Computed values

1. CuCrAsO₆ (P4₂nm): r2SCAN+U shifted to the HSE06 gap refractive index at 589 nm (E ⊥ c) 2.89, RI at 589 nm (along c) 2.83
2. SrCrOsO₆ (P312): r2SCAN shifted to the HSE06 gap refractive index at 589 nm (E ⊥ c) 0.47, RI at 589 nm (along c) 2.75
3. C₁₈H₁₈N₈Pd (P1̄): r2SCAN+rVV10 shifted to the HSE06 gap principal refractive index at 589 nm (33° from b) 1.58, refractive index (589 nm, 26° from c) 2.05, refractive index at 589 nm for light polarized at 53° to a 2.25
4. AgCdGaF₆ (P3̄1c): r2SCAN shifted to the HSE06 gap refractive index at 589 nm (E ⊥ c) 1.54, RI at 589 nm (along c) 1.52
5. KLiCdH₄ (P6₃): r2SCAN shifted to the HSE06 gap refractive index at 589 nm (E ⊥ c) 1.77, RI at 589 nm (along c) 1.76
6. Dion–Jacobson RbNdTa₂O₇ (P4/mmm): r2SCAN shifted to the HSE06 gap refractive index at 589 nm (E ⊥ c) 1.96, RI at 589 nm (along c) 2.00
7. ZnGa2Se2S2 (C2): r2SCAN shifted to the HSE06 gap refractive index along the b axis at 589 nm 2.59, refractive index n at 589 nm for polarisation normal to (100) 2.60, RI at 589 nm (along c) 2.61
8. CoMn₂O₄ (P4₁): r2SCAN+U shifted to the HSE06 gap refractive index at 589 nm (E ⊥ c) 3.22, RI at 589 nm (along c) 3.24
9. FeAl₂O₄ (I4₁/amd): r2SCAN+U shifted to the HSE06 gap refractive index at 589 nm (E ⊥ c) 1.81, RI at 589 nm (along c) 1.79 [experiment: FeAl2O4 (hercynite, Fd-3m): refractive index = 1.835 (at 589 nm), refractive index = 1.8 (at 589 nm)]
10. Ba2MnF6 (P-3m1): r2SCAN+U shifted to the HSE06 gap refractive index at 589 nm (E ⊥ c) 1.59, RI at 589 nm (along c) 1.60
11. Cs2Mn3Se4 (Ibam): r2SCAN+rVV10 shifted to the HSE06 gap n (E ∥ a, λ = 589 nm) 2.32, refractive index along the b axis at 589 nm 2.31, RI at 589 nm (along c) 2.22
12. ordered Ba₀.₅Sr₀.₂₅Ca₀.₂₅Te (P2/m): r2SCAN+rVV10 shifted to the HSE06 gap refractive index along the b axis at 589 nm 2.56, n (E ∥ a, λ = 589 nm) 2.56, index of refraction at 589 nm for light polarized perpendicular to the ab-plane 2.58